crystal, system, method, remark, Ti 2p3/2 core-level binding energy relative to E_F (calibrated against one experimental peak) [eV]
bare C54-phase TiSi2(001), "surface Ti atom (bonded to 7 Si, and to O of the adsorbate; 0.1 Å below the adsorbate-free surface's top heavy atom) beside reacted NO (split into N (on Si and Ti) and O (on Si and Ti)), surface concentration Γ = 0.64 nm⁻²", PBEsol ΔSCF on r2SCAN+rVV10 geometries, "its lab check passed, but had no case like this; the thin slab distorts; the surface is metastable, as it has a lower form; its calibration, in a metal, may not carry over; other products may be lower", 453.75